Computed values

With r²SCAN+rVV10, we obtain for the etch step (*O)3Si(OH) + HF(g) + H2O(g) → (*O)2SiF(OH) + *OH + H2O(g) (HF breaking the Si-O back bond, with H2O as the proton's relay) on a-SiO2 (1.4 free OH nm⁻²) (Si center with Si-O distances of 1.62, 1.63, 1.65 and 1.66 Å before reaction, 1.66 Å bond cleaved, 1.45 nm² simulation cell) (remark: not checked against measurements; one patch of a glass that a learned potential made; one site of one small amorphous model; the surface is metastable, as it has a lower form) an energy of the adsorbed products relative to the separated reactants of -2.79 eV. With optB88-vdW//rev-vdW-DF2, we obtain for surface decomposition of AlCl2I* to AlClI* + Cl* on the Al termination of Al3Ta(110) (remark: this method puts whole depositions too far uphill) a reaction energy with each species adsorbed separately of 0.46 eV.